DFT results

α-cristobalite SiO2(101) with 4.9 NH2 per nm², etch step (*O)3Si(NH2) + HCl(g) → (*O)2SiCl(NH2) + *OH (HCl breaking the Si-O back bond), 1.63 nm² cell by HSE06-D3(BJ)//r2SCAN+rVV10 with a ωB97M-V cluster correction (remark: r2SCAN+rVV10 missed its lab check on barriers; a higher saddle may lie on the way; a proton is already shared or passed in the adsorbed state; the surface is metastable, as it has a lower form) => Ea (from the adsorbed state) 1.77 eV
surface reaction NH3* + I* ⟶ NH2* + HI* on the W(110) slab by rev-vdW-DF2 (remark: this method missed its lab check; a lower path, on which other bonds change too, may exist) => activation energy relative to the separately adsorbed reactants 2.13 eV
reaction of Si(CH3)(NH2)3 with NH3 to form Si(NH2)4 and CH4 in the gas phase by PBE0-D3(BJ)//ωB97X-D3(BJ) => enthalpy change of the reaction at 298 K -68.9 kJ mol⁻¹
the gas-phase dissociative electron attachment e⁻ + Ti(OMe)4(NHMe2) → Ti(OMe)4⁻ + HNMe2 by PBE0-D3(BJ)//ωB97X-D3(BJ) (remark: not checked against measurements) => Eth (thermochemical, 0 K) 0.23 eV
monoclinic zirconium(IV) oxide in P2_1/c, Pd incorporated on the Zr sublattice (Pd_Zr), net spin 2 μB at charge +2 and 1 μB at charge +1, in a metastable form at charge +2 by HISS (remark: the same atoms are lower as another defect) => offset ΔQ of the potential energy curve minima for charge states +2 and +1 2.77 amu^½ Å, largest atomic displacement between the +2 and +1 charge states 0.17 angstrom
clean (2 × 1) Si(001) surface, band of the symmetric Si-Cl stretch of Cl bonded to Si (one mode per cell) at the reacting site after the step SiCl2(g) → SiCl2* (at neighbouring atoms of two dimers in one row (bare Ge and bare Ge)), 2.4 nm² cell by rev-vdW-DF2 (remark: the product may have lower forms) => average bond length for the stretching mode 2.088 angstrom
IGZO in R3m, Pt incorporated on the Ga sublattice (Pt_Ga), ordered model, charge -1, Pt relaxed off the site, no free-carrier scattering, 1e20 defects/cm³ by HSE06 (partly with r2SCAN force constants) + T-matrix and Boltzmann transport (remark: the same calculation in r2SCAN missed its lab check on dopants that give free carriers; the defect's scattering is probably a little low; the real, disordered material conducts heat much less well) => average defect scattering rate of 0.5 THz phonons from the force-constant difference alone 0.023 ns⁻¹, average defect scattering rate of 1 THz phonons from the force-constant difference alone 0.40 ns⁻¹, average defect scattering rate of 1.5 THz phonons from the force-constant difference alone 2.3 ns⁻¹, average defect scattering rate of 2 THz phonons from the force-constant difference alone 9.1 ns⁻¹, average defect scattering rate of 3 THz phonons from the force-constant difference alone 50 ns⁻¹, average defect scattering rate of 4 THz phonons from the force-constant difference alone 50 ns⁻¹
bare MgO(100), Cl atom (in Cl3Ti; bonded to Ti; Cl-Ti 2.21 Å) of the adsorbed product of the step TiCl4 → TiCl3* + Cl*, coverage 0.71 per nm² by PBEsol ΔSCF on r2SCAN+rVV10 geometries (remark: not checked against measurements; the product may have lower forms) => Cl 2p3/2 core-level shift (CLS) from the line of Cl bound to Ti in gas-phase TiCl4 -2.70 eV